ScCu$_2$YTe$_4$ (P2/m) by r2SCAN+rVV10 => constant-volume specific heat capacity at 298 K 0.250 J/(g K)
SrYAgSe3 (P21/m), at 600 K by r2SCAN+rVV10 => ω at 50% κ$_{ph}$ accumulation 31 1/cm, ω at 90% κ$_{ph}$ accumulation 123 1/cm
SrSbO$_2$Cl (Cmcm) by r2SCAN => average frequency weighted by the Sr partial VDOS 127 1/cm, average frequency weighted by the Sb partial VDOS 174 1/cm, average frequency weighted by the O partial VDOS 413 1/cm, average frequency weighted by the Cl partial VDOS 132 1/cm
hexagonal lanthanum(III) bromide by r2SCAN+rVV10 => average frequency weighted by the La partial VDOS 104 1/cm, average frequency weighted by the Br partial VDOS 110 1/cm